Computed values

* monoclinic Lu4O4HF3 in Pm: HSE mean interatomic distance between hydrogen and its 10 nearest neighbouring atoms 2.497 angstrom, mean interatomic distance between fluorine and its 10 nearest neighbouring atoms 2.523 angstrom